compound	space group	theory	result
Mo13N18	P-62m	r²SCAN	ρ_calc 7.93 g/cm3; E_coh per atom 5.67 eV per atom; Fermi-level density of states 0.07 per eV per atom
B2 MnNi	Pm3̄m	r²SCAN	ρ_calc 7.57 g/cm3; energy relative to competing phases -65 meV atom⁻¹; E_coh per atom 4.23 eV per atom; Fermi-level density of states 0.51 per eV per atom